Li2CdBr4 in P-42m | MACE-MPA-0 (machine-learned potential) | enthalpy of formation -1.40 eV/atom
Ba₆SnS₈ in Fm-3m, #225 | DFT (PBEsol) | lowest zone-centre optic mode frequency (negative when imaginary) 48.28 cm^-1 | birefringence (ne − no) 0.000
ordered Ba₀.₅Sr₀.₅Ag₂ in Immm, #71, using the BaSrCu₄ cell parameters | r2SCAN meta-GGA | average nearest-neighbor distance ⟨dNN⟩ 2.721 Å | mean bond length between the Ag site and its 3 nearest neighbours 2.506 Å
TeS in P1, #1, biaxial ε∥ = -3%, (001) plane | r2SCAN meta-GGA (remark: doubtful: it relaxed to a cell whose proportions differ from the given one's by over 8%; without LO-TO splitting) | maximum zone-center phonon frequency (no LO-TO splitting) 425 cm^-1
Cu₂HgSiS₄ in I-42m, #121 | DFT (PBEsol) | enthalpy of formation -0.44 eV/atom
Ba₂ScAgO₄ in P4/mmm, #123 | WC | computed energy band gap 1.97 eV
TiAg₂In in F-43m, #216, using the ZrAg₂In cell parameters | DFT (PBEsol) | electrical resistivity at 300 K 46.3 μΩ·cm
MgSn in Pm-3m, #221 | MACE-MPA-0 (machine-learned potential) | enthalpy of formation -0.09 eV/atom
AgSn₂Te₃ in Immm, #71, +2% uniaxial deformation along [010] | rMS-RPBEl | V/N 29.2 A^3/atom
PdPbBr₆ in R-3m, #166 | TASK (remark: doubtful) | harmonic mean of the directional hole effective masses 0.826 m0
RbNaMgZnAs2 in Pmm2 | PET-OMAD-S (machine-learned potential) | energy relative to the composition-weighted average of RbNaMg₂As₂ and RbNaZn₂As₂ in their P4mm forms -6.464 meV/atom
TiCrSe₂ in P-31m, #162 | DFT (PBEsol) (remark: doubtful) | V/N 16.8 A^3/atom
Mo4InC2As in P-6m2, on the lattice of V4InC2As | r2SCAN meta-GGA | phonon resistivity ρph perpendicular to c at room temperature 38.45 μΩ·cm | phonon-limited resistivity along the c axis at room temperature 169.9 μΩ·cm | electron-phonon coupling constant λ 1.206 | electron mean free path at room temperature 1.984 nm
KRhSe2 in R-3m | MACE-MPA-0 (machine-learned potential) | enthalpy of formation -0.71 eV/atom
ordered BeSe₀.₅Te₀.₅ in I-42d, #122 | DFT (PBEsol) (remark: doubtful) | electron effective mass 0.34 m0
Mo₂PdSi₃ in Amm2, #38 | r2SCAN meta-GGA | lowest zone-centre optic mode frequency (negative when imaginary) 30.15 cm^-1
IrB in Cmcm, #63 | RPA@r2SCAN (remark: doubtful: it includes the strain energy of another functional's geometry) | enthalpy of formation -0.18 eV/atom
RhAsSe in P2₁3, #198, biaxial ε∥ = +1.5%, (111) plane | DFT (PBEsol) | lowest zone-centre optic mode frequency (negative when imaginary) 120.9 cm^-1 | mean clamped-ion dielectric constant 21.74 | n_avg (long-wavelength limit, mean over directions) 4.663
Pt₄AsP₆N in P1, #1 | HSE06 hybrid DFT | V/N 15.0 A^3/atom
MgY₃Ga₂ in P4/mmm, #123 | r2SCAN meta-GGA | V/N 24.2 A^3/atom
CdGa2O4 in P-42m | r2SCAN+D4 | static εr 7.5
CdNb₂O₆ in C2/m, #12 | HSE06 hybrid DFT | computed energy band gap 5.02 eV
Cs₂MgPbTe₄ in I-42m, #121 | DFT-LDA (remark: doubtful: the gap is so narrow that the bands may be inverted) | harmonic mean of the directional hole effective masses 0.442 m0
W₃Zn₂CdAl₆ in Fmmm, #69 | vdW-DF3-opt2 | V/N 15.2 A^3/atom